DFT results

| Formula | Space group | System | Theory | Volume [A^3/atom] |
|---|---|---|---|---|
| MoS₄Ta | Cm | under biaxial strain of -0.75% in the (100) plane | DFT-LDA | 16.9 |
| TiWO5 | Pmn21 | -0.5% biaxial strain in the (010) plane | GGA-PBE | 13.4 |
| WMo | Cmme | +0.8% biaxial strain in the (001) plane | DFT-LDA | 15.5 |
| Li₂NiS₄Ti | P2/m | +2% strain applied along the [001] axis | GGA-PBEsol | 15.3 |
| ordered Mo₀.₅W₀.₅S₂ | P6̄m2 | - | PBE+D3(BJ) | 17.3 |
| Bi₄SSeTe₄ | C2/m | at a pressure of 6 GPa | PET-MAD-S 1.6+D3(BJ) (machine-learned potential) | 28.3 |
| CsKMgTe₂ | P4̄m2 | - | GGA-PBEsol | 40.8 |
| Ge₅Si | I4̄m2 | - | MACE-MPA-0 (machine-learned potential) | 22.7 |